First-principles data

According to PBEsol, Pd$_{5}$Zn$_{4}$Al (P4/mmm, #123) has a formation energy from the elements of -0.64 eV atom⁻¹. At the EV93 level, InSbSe$_{4}$ (P2/m, #10) shows a N(E) within ~0.4 eV of E$_{F}$ of 0.525 states/eV per atom. At the r2SCAN level, MgZnHg$_{4}$Se$_{6}$ (Cm, #8) shows a volume of 27.8 Å³ per atom. According to PBEsol, HfZrSi$_{2}$C$_{4}$ (P3m1, #156) has a theoretical E$_{g}$ of 0.74 eV. According to r2SCAN, CaTiH$_{6}$ (R$\bar{3}$m, #166) (remark: doubtful: the gap is so narrow that the bands may be crossed or inverted) has a theoretical minimum direct band gap of 0.102 eV. According to PBEsol, Cu$_{2}$GeSTe$_{2}$ (Imm2, #44) (+0.75% shear strain between [100] and [010]) has a N(E) within ~0.2 eV of E$_{F}$ of 0.262 states/eV per atom, a strain energy of 0.075 meV/atom and a tangential stress of 0.136 GPa. According to r2SCAN, MgC$_{2}$ (P4$_{2}$/mnm, #136) (+3% biaxial strain in the (100) plane) has a conduction-band effective mass of 0.45 m0. At the MACE-MPA-0 (machine-learned potential) level, ordered Sc$_{2}$Te$_{0.5}$Se$_{2.5}$ (C2, #5) shows a volume of 25.6 Å³ per atom. According to SevenNet-l3i5 (machine-learned potential), SrHF (P4/nmm, #129) has a formation energy from the elements of -2.21 eV atom⁻¹. At the PET-MAD-S 1.6 (machine-learned potential) level, RbZnP (P$\bar{6}$m2, #187) (remark: without LO-TO splitting) shows a maximum zone-center phonon frequency (no LO-TO splitting) of 313 cm^-1. According to AM05, InPbI$_{3}$ (Cmcm, #63) has an isotropic aggregate V$_{S}$ of 0.942 km/s and a θ$_{D}$^el of 92.58 K. At the r2SCAN level, Co$_{3}$IrGe$_{4}$ (C2/m, #12) shows a formation energy from the elements of -0.08 eV atom⁻¹. According to HSE06, LuScCu2O2Se2 (P4mm) (-1.5% uniaxial strain along [110]) has a strong-absorption edge at α = 10 × 10⁴ cm⁻¹ of 2.946 eV, a reflectance (589 nm) of 24.51 %, a real refractive index (589 nm) of 2.961, an optical extinction coefficient at a wavelength of 589 nm of 0.000, a real refractive index (193 nm) of 3.011 and an optical extinction coefficient at a wavelength of 193 nm of 1.471. According to HSEsol, CsTmO$_{2}$ (R$\bar{3}$m, #166) (on the lattice of RbTmO2) has a maximum local spin moment of 1.939 μ_B. According to HSE06+D3, SiH$_{4}$ (I$\bar{4}$3m, #217) (-2.4% biaxial strain in the (111) plane, other dimensions held) (remark: doubtful) has a conduction-band effective mass of 0.85 m0. At the PBEsol+D3 level, Cd$_{3}$Zn$_{3}$S$_{4}$Se$_{2}$ (C2/m, #12) (on the lattice of Cd3Sn3S4Se2) shows a theoretical E$_{g}$ of 0.52 eV. According to PBEsol, Cu$_{7}$Co (I4/mmm, #139) has a formation energy from the elements of 0.09 eV atom⁻¹. According to LAK, L12 Pd3Sn (Pm-3m) (-1% biaxial strain in the (001) plane) has a strain energy of 1.830 meV/atom and a mean in-plane stress σ$_{∥}$ (positive = tensile) of -1.685 GPa. According to WC, InScZnO$_{4}$ (R3m, #160) (-2% biaxial strain in the (0001) plane) has a hole effective mass (harmonic mean over directions) of 1.749 m0, a strain energy of 10.40 meV/atom and a mean in-plane stress σ$_{∥}$ (positive = tensile) of -6.942 GPa. At the PBEsol level, RhPtNiGa (F-43m) (+2.25% biaxial strain in the (110) plane, other dimensions held) shows a magnetic moment of 0.23 μ_B/atom. At the HSE06 level, BaCuZn$_{3}$ (Pm$\bar{3}$m, #221) shows a polycrystalline Poisson's ratio ν (Hill average) of 0.264, a longitudinal acoustic velocity (polycrystalline average) of 3.616 km/s, an isotropic aggregate V$_{S}$ of 2.047 km/s and a θ$_{D}$^el of 239.3 K. According to r2SCAN, Ag$_{2}$InGaS$_{4}$ (I$\bar{4}$2m, #121) has a length of lattice vector a of 5.499 Å, a lattice parameter c of 12.13 Å, a theoretical density of 4.784 g/cm³ and a mean nearest-neighbor separation of 2.383 Å. According to HISS, Ag$_{2}$CuRu$_{2}$ (I4/mmm, #139) has a N(E) within ~0.2 eV of E$_{F}$ of 0.561 states/eV per atom. According to SevenNet-0 (machine-learned potential), TiCo$_{2}$NiSi$_{4}$ (Pm, #6) has a formation energy from the elements of -0.52 eV atom⁻¹. At the PBEsol level, YbPt$_{5}$ (P6/mmm, #191) (+1.6% uniaxial strain along [0001]) shows a uniaxial tensile stress (negative in compression) of 5.313 GPa. According to optB88-vdW, Sr$_{9}$Cd$_{4}$Bi$_{9}$ (Pbam, #55) (-1% biaxial strain in the (010) plane) has a N(E) within ~0.4 eV of E$_{F}$ of 0.285 states/eV per atom, a strain energy of 1.243 meV/atom and a mean in-plane stress σ$_{∥}$ (positive = tensile) of -0.589 GPa. According to WC, MgPtGa (P$\bar{6}$2m, #189) has a N(E) within ~0.2 eV of E$_{F}$ of 0.376 states/eV per atom. At the LDA level, ZnInGaSe$_{2}$Te$_{2}$ (C2, #5) (remark: doubtful) shows a conduction-band effective mass of 0.10 m0. At the r2SCAN level, SrPbF$_{6}$ (R$\bar{3}$, #148) (on the lattice of SrSnF6) shows a conduction-band effective mass of 1.04 m0. According to r2SCAN, RuCoAg2Al6 (P3m1) has a length of lattice vector a of 4.199 Å, a lattice parameter c of 10.36 Å, a theoretical density of 5.641 g/cm³, a mean nearest-neighbor separation of 2.500 Å, a minimum first-shell distance around Al of 2.445 Å and a largest Al–ligand distance in the first coordination shell of 2.847 Å. At the OFR2 level, TaIr3 (Pmmn) shows a formation energy from the elements of -0.59 eV atom⁻¹. At the PBEsol level, Mg6GeO8 (Fm-3m) (+0.8% biaxial strain in the (001) plane) shows a theoretical minimum direct band gap of 4.142 eV.